Computed values

Formula	Space group	System	Method	Remark	Smallest-magnitude ¹¹B A-tensor principal component [MHz]	Boron-11 HFC principal value (second largest in magnitude) [MHz]	Largest-magnitude principal value of the ¹¹B hyperfine tensor [MHz]	Core-polarization contribution to the ¹¹B isotropic hyperfine coupling constant [MHz]
BN	F-43m	Mn on B's site, charge +2, spin 1, about Td symmetry, nucleus: B with 4 N at 1.54 to 1.58 Å, 2.63 Å from the atom with the most spin, mean of 12 alike	HSE06 hybrid DFT	in a test radical the isotropic part was over 25% off the all-electron value	5.43	5.50	10.7	-0.60